Computed values

* amorphous InGaZnO4 (cooled at 270 K/ps), H atom (of a hydroxyl; nearest O at 0.982 and 2.33 Å; its O has Ga at 1.93 Å (which has 4 O), Ga at 2.05 Å (5 O), In at 2.57 Å (5 O)) at interstitial H (charge +1; as a hydroxyl; nearest metals Ga at 2.3 Å, Ga at 2.5 Å, In at 3.2 Å, Ga at 3.4 Å and In at 3.5 Å): LAK on r²SCAN geometries (remark: such values missed their lab check, which had only other elements; a learned potential made the glass; includes a lasting rearrangement of the glass) quadrupole coupling C_Q of ²H 0.250 MHz, field-gradient asymmetry η 0.07